First-principles data

N5Ta4 (space group I4/m), Fe_i defect; PBEsol on r2SCAN geometries (remark: not checked against measurements); Fe defect formation energy (reference: elemental bulk Fe): 1.96 eV
reaction SiHCl3* → SiHCl2* + Cl* on Si-terminated tetragonal WSi2(112) precovered with 4.0 N(CH3)2 per nm², 1.24 nm² cell; harmonic transition-state theory on RPBE//rev-vdW-DF2 (remark: the barrier may be too low, as DFT didn't follow the whole path; the reactant is unbound in this method, so this means little); log₁₀ of the forward rate constant k_f (s⁻¹) at 200 °C: -0.3; log₁₀ of the forward rate constant k_f (s⁻¹) at 300 °C: 2.1; log₁₀ of the forward rate constant k_f (s⁻¹) at 400 °C: 3.7
GaP (space group F-43m), Zn on Ga's site at the Ga core of the 30° Shockley partial, Burgers vector 1/6⟨112⟩, line along ⟨110⟩, glide plane (111), core structure: glide set, with its core atoms paired along the line, one defect per 15.4 Å of line; dielectric-dependent r2SCAN hybrid on r2SCAN geometries (remark: the same calculation in r2SCAN missed its lab check in Si; only the best place tried, as it's hardly bound or is repelled; includes the potential of a charged line, which depends on the cell); defect–dislocation binding energy at midgap E_F, q = +1 at the core and q = -1 in the bulk, positive for attraction: 0.06 eV
wurtzite aluminum nitride, (Ga_Al–S_N) defect complex, charge +1, atom: Al with 3 N at 1.85 Å and 1 S at 2.26 Å, 2.3 Å from the defect; PBEsol ΔSCF on r2SCAN geometries (remark: such values missed their lab check, which had only other elements); Al 2p BE shift vs. pristine crystal: 0.65 eV
C-doped monoclinic Hf0.5Zr0.5O2 (P21/c) with C on 1.56% of anion sites and charge-compensating vacancies on 1.56% of O sites, stress-free, one quasi-random Hf16Zr16CO62 cell; DFT-LDA; mean static dielectric constant at fixed strain: 18.4; lowest eigenvalue of the clamped static dielectric tensor: 15.6; median principal value of the static relative permittivity tensor, constant strain: 19.2; largest principal static dielectric constant at fixed strain: 20.5
gallium zinc oxide (amorphous, 1 Ga per 2 Zn), O atom (bonded to 4 Zn; 3.58 Å from the defect) at an O vacancy with one H 2.6 Å away (charge -1; as H on metal; the missing O was bonded to 4 Zn; the metals nearest to the vacant site are Zn at 1.5 Å, Zn at 1.6 Å, Zn at 1.8 Å, Zn at 2.1 Å and Zn at 3.5 Å); HSE06 on r2SCAN geometries (remark: such values missed their lab check; a learned potential made the glass; metals trap two of the electrons, and in HSE06 such forms are almost never as stable as charge +1); ¹⁷O quadrupole coupling constant (C_Q): 3.00 MHz
ordered Hf0.5Zr0.5O2 (space group Pc), Sr_Hf defect, net spin 2 μB at charge +2 and 1 μB at charge +1; HSE06 hybrid DFT (remark: the same atoms are lower as another defect; from an extrapolated curve; such values missed their lab check); reorganisation energy λ for q = +2, starting at the q = +1 equilibrium geometry: 1.29 eV; Huang-Rhys parameter for charge state +2, from the relaxed geometry of charge state +1: 40
cubic yttrium oxide, (Al_Y–V_O) defect complex, charge +1, spin 1/2, on the Y site with 6 O at a mean 2.28 Å, about C1 symmetry, nucleus: O with 4 Y at 2.21 to 2.35 Å, 2.21 Å from the atom with the most spin; HSE06 hybrid DFT (remark: the sign means little, as η is near 1); ¹⁷O quadrupolar coupling constant C_Q: 0.77 MHz; quadrupolar asymmetry parameter η_Q: 0.95
reaction Pt(CH2CHCH2)2* → Pt(CH2CHCH2)(CH2CHCH)* + H* on Si-terminated PtSi(011) (axes b < a < c) precovered with 3.8 N(CH3)2 per nm², 1.58 nm² cell; RPBE//rev-vdW-DF2 (remark: the reactant is unbound in this method, so this means little); intrinsic activation energy of the surface step, from the adsorbed reactant: 1.57 eV
reaction in water in which H2O2, acting with the F⁻ anion, oxidizes the Ge–Si bond of Ge(SiH3)3-SiH3 (a molecular model of SiGe), 3 further explicit waters, etchant at 1 mol/L, its parts already together, an alternative to the lowest path found, multistep oxidation; r2SCAN-D4/SMD//B3LYP-D4 (remark: this method missed its lab check; rough, as a constrained structure stands in for a saddle; ωB97M-V's barriers for Ge and SiGe are far above those from measured etch rates); Δ‡G at 25 °C (greatest increase from the reactants or any preceding local minimum): 55.1 kJ/mol
V-doped 2H-MoS2 (P63/mmc) with 3.12% of Mo sites substituted (5.8×10²⁰ cm⁻³), bulk layered crystal, periodic array of neutral dopants, at the undoped r2SCAN+rVV10 lattice, no spin-orbit coupling; TASK on r2SCAN+rVV10 geometries (remark: the same calculation in HSE06 missed its lab check); rigid-band optical mass of the undoped host at the same hole density: 0.811 m₀; rigid-band unscreened plasma energy of the pristine host at equal hole density: 0.990 eV
beryllium- and germanium-codoped wurtzite AlN, with 12.5% and 12.5% of cation sites occupied, respectively, stress-free, one quasi-random Al36Be6Ge6N48 cell, uniform polarization reversal through the layered hexagonal structure; r2SCAN meta-GGA (remark: the same calculation in r2SCAN+rVV10 missed its lab check; real films switch at far lower fields); homogeneous-switching coercive field from the path's steepest slope, forward: 33.9 MV/cm; E_c (intrinsic, max. path slope, backward): 33.3 MV/cm